CaAu6In [Pm-3, #200]; r²SCAN; plasma frequency: 5.64 eV; rms Fermi velocity: 9.30 ×10⁵ m/s; resistivity times mean free path: 15.3 ×10⁻¹⁶ Ω m²
LaAg8Sn3 [P3m1, #156]; r²SCAN; plasma frequency: 3.46 eV; rms Fermi velocity: 5.35 ×10⁵ m/s; resistivity times mean free path: 23.8 ×10⁻¹⁶ Ω m²; lowest plasma frequency: 3.14 eV; highest plasma frequency: 3.61 eV; resistivity times mean free path along best axis: 22.2 ×10⁻¹⁶ Ω m²
Zr5TaSb2 [I4/mcm]; r²SCAN; plasma frequency: 2.87 eV; rms Fermi velocity: 2.74 ×10⁵ m/s; resistivity times mean free path: 19.2 ×10⁻¹⁶ Ω m²; lowest plasma frequency: 1.79 eV; highest plasma frequency: 4.27 eV; resistivity times mean free path along best axis: 9.08 ×10⁻¹⁶ Ω m²
Y2Al3Ge2 [C2/m, #12]; r²SCAN; plasma frequency: 4.35 eV; rms Fermi velocity: 7.10 ×10⁵ m/s; resistivity times mean free path: 19.4 ×10⁻¹⁶ Ω m²; lowest plasma frequency: 3.82 eV; highest plasma frequency: 4.90 eV; resistivity times mean free path along best axis: 16.2 ×10⁻¹⁶ Ω m²
Sr5Ni2Sb [I4/mcm, #140]; r²SCAN; plasma frequency: 1.98 eV; rms Fermi velocity: 2.66 ×10⁵ m/s; resistivity times mean free path: 36.5 ×10⁻¹⁶ Ω m²; lowest plasma frequency: 1.54 eV; highest plasma frequency: 2.16 eV; resistivity times mean free path along best axis: 30.5 ×10⁻¹⁶ Ω m²
YRhInGa4 [P4/mmm, #123]; r²SCAN; plasma frequency: 4.95 eV; rms Fermi velocity: 8.40 ×10⁵ m/s; resistivity times mean free path: 17.6 ×10⁻¹⁶ Ω m²; lowest plasma frequency: 4.13 eV; highest plasma frequency: 5.31 eV; resistivity times mean free path along best axis: 15.2 ×10⁻¹⁶ Ω m²
Nb3Ru [P4/mmm, #123]; r²SCAN; plasma frequency: 5.88 eV; rms Fermi velocity: 6.87 ×10⁵ m/s; resistivity times mean free path: 10.4 ×10⁻¹⁶ Ω m²; lowest plasma frequency: 5.65 eV; highest plasma frequency: 5.99 eV; resistivity times mean free path along best axis: 9.90 ×10⁻¹⁶ Ω m²
CaAs2 [Pnma, #62]; r²SCAN; plasma frequency: 1.05 eV; rms Fermi velocity: 3.90 ×10⁵ m/s; resistivity times mean free path: 188 ×10⁻¹⁶ Ω m²; lowest plasma frequency: 0.46 eV; highest plasma frequency: 1.62 eV; resistivity times mean free path along best axis: 91.4 ×10⁻¹⁶ Ω m²
Th5Pb4 [P6_3/mcm, #193]; r²SCAN; plasma frequency: 2.71 eV; rms Fermi velocity: 3.82 ×10⁵ m/s; resistivity times mean free path: 27.5 ×10⁻¹⁶ Ω m²; lowest plasma frequency: 1.97 eV; highest plasma frequency: 3.77 eV; resistivity times mean free path along best axis: 15.3 ×10⁻¹⁶ Ω m²
BaGa2H2 [P-3m1, #164]; r²SCAN; plasma frequency: 1.24 eV; rms Fermi velocity: 5.11 ×10⁵ m/s; resistivity times mean free path: 176 ×10⁻¹⁶ Ω m²; lowest plasma frequency: 1.01 eV; highest plasma frequency: 1.34 eV; resistivity times mean free path along best axis: 161 ×10⁻¹⁶ Ω m²
LaAu2InAl [P4/nmm, #129]; r²SCAN; plasma frequency: 5.05 eV; rms Fermi velocity: 6.27 ×10⁵ m/s; resistivity times mean free path: 13.0 ×10⁻¹⁶ Ω m²; lowest plasma frequency: 4.39 eV; highest plasma frequency: 5.35 eV; resistivity times mean free path along best axis: 11.4 ×10⁻¹⁶ Ω m²
Y7Co4InGe12 [P4/m, #83]; r²SCAN; plasma frequency: 2.40 eV; rms Fermi velocity: 3.13 ×10⁵ m/s; resistivity times mean free path: 28.4 ×10⁻¹⁶ Ω m²; lowest plasma frequency: 1.60 eV; highest plasma frequency: 3.49 eV; resistivity times mean free path along best axis: 14.2 ×10⁻¹⁶ Ω m²
SrCaZn2 [Amm2]; r²SCAN; plasma frequency: 4.57 eV; rms Fermi velocity: 5.48 ×10⁵ m/s; resistivity times mean free path: 14.0 ×10⁻¹⁶ Ω m²; lowest plasma frequency: 3.06 eV; highest plasma frequency: 5.65 eV; resistivity times mean free path along best axis: 9.69 ×10⁻¹⁶ Ω m²
BaSrAgGe3 [Fmmm, #69]; r²SCAN; plasma frequency: 1.23 eV; rms Fermi velocity: 2.82 ×10⁵ m/s; resistivity times mean free path: 103 ×10⁻¹⁶ Ω m²; lowest plasma frequency: 0.91 eV; highest plasma frequency: 1.68 eV; resistivity times mean free path along best axis: 57.6 ×10⁻¹⁶ Ω m²
HfMoFe4 [F-43m, #216]; r²SCAN; plasma frequency: 3.19 eV; rms Fermi velocity: 2.53 ×10⁵ m/s; resistivity times mean free path: 13.4 ×10⁻¹⁶ Ω m²; spin polarisation of current: 7 %
W3Ru3Pt2 [Pmmm]; r²SCAN; plasma frequency: 4.81 eV; rms Fermi velocity: 4.59 ×10⁵ m/s; resistivity times mean free path: 11.0 ×10⁻¹⁶ Ω m²; lowest plasma frequency: 4.18 eV; highest plasma frequency: 5.19 eV; resistivity times mean free path along best axis: 9.11 ×10⁻¹⁶ Ω m²
Zr3Au2Al7 [R-3m]; r²SCAN; plasma frequency: 3.28 eV; rms Fermi velocity: 5.11 ×10⁵ m/s; resistivity times mean free path: 24.6 ×10⁻¹⁶ Ω m²; lowest plasma frequency: 2.88 eV; highest plasma frequency: 3.46 eV; resistivity times mean free path along best axis: 22.0 ×10⁻¹⁶ Ω m²
Mn3Ru [Cmcm]; r²SCAN; plasma frequency: 3.55 eV; rms Fermi velocity: 3.33 ×10⁵ m/s; resistivity times mean free path: 14.0 ×10⁻¹⁶ Ω m²; lowest plasma frequency: 3.34 eV; highest plasma frequency: 3.88 eV; resistivity times mean free path along best axis: 11.7 ×10⁻¹⁶ Ω m²
MgSn2Bi [P21/m]; r2SCAN+rVV10; plasma frequency: 5.39 eV; rms Fermi velocity: 9.48 ×10⁵ m/s; resistivity times mean free path: 17.2 ×10⁻¹⁶ Ω m²; lowest plasma frequency: 3.65 eV; highest plasma frequency: 6.73 eV; resistivity times mean free path along best axis: 11.6 ×10⁻¹⁶ Ω m²
InTaSe4 [C2/m, #12]; r2SCAN+rVV10; plasma frequency: 0.45 eV; rms Fermi velocity: 2.82 ×10⁵ m/s; resistivity times mean free path: 761 ×10⁻¹⁶ Ω m²; lowest plasma frequency: 0.17 eV; highest plasma frequency: 0.71 eV; resistivity times mean free path along best axis: 326 ×10⁻¹⁶ Ω m²
Ba4Pd3In [Pmm2, #25]; r²SCAN; plasma frequency: 2.40 eV; rms Fermi velocity: 3.65 ×10⁵ m/s; resistivity times mean free path: 34.8 ×10⁻¹⁶ Ω m²; lowest plasma frequency: 1.42 eV; highest plasma frequency: 2.95 eV; resistivity times mean free path along best axis: 26.5 ×10⁻¹⁶ Ω m²
KPtSn3 [I4mm]; r²SCAN; plasma frequency: 4.14 eV; rms Fermi velocity: 6.40 ×10⁵ m/s; resistivity times mean free path: 20.2 ×10⁻¹⁶ Ω m²; lowest plasma frequency: 3.99 eV; highest plasma frequency: 4.21 eV; resistivity times mean free path along best axis: 19.9 ×10⁻¹⁶ Ω m²
BaPuN2 [P6_3/mmc, #194]; r²SCAN; plasma frequency: 0.31 eV; rms Fermi velocity: 1.85 ×10⁵ m/s; lowest plasma frequency: 0.19 eV; highest plasma frequency: 0.46 eV; resistivity times mean free path along best axis: 505 ×10⁻¹⁶ Ω m²; spin polarisation of current: 100 %
ScCoC2 [P4/nmm, #129]; r²SCAN; plasma frequency: 2.81 eV; rms Fermi velocity: 5.16 ×10⁵ m/s; resistivity times mean free path: 32.4 ×10⁻¹⁶ Ω m²; lowest plasma frequency: 2.50 eV; highest plasma frequency: 3.34 eV; resistivity times mean free path along best axis: 24.5 ×10⁻¹⁶ Ω m²